We ran r2SCAN+rVV10 on an I atom (bonded to Hf, and to 3 Ru of the surface; one of 2 alike) of intact adsorbed HfI4 on Ru(0001)-(2×2) with 0.25 ML of O in hcp sites (areal coverage of 0.99 per square nanometer) (remark: partly dissociated, with a bond stretched by over 18%; a bond of the surface opens) and found that its length of the I–Hf bond is 2.98 Å, its minimum I–Ru bond distance to the substrate is 2.78 Å, its maximum I–Ru bond distance to the substrate is 2.95 Å and its vertical position with respect to the top non-H surface atom prior to adsorption is 1.2 Å.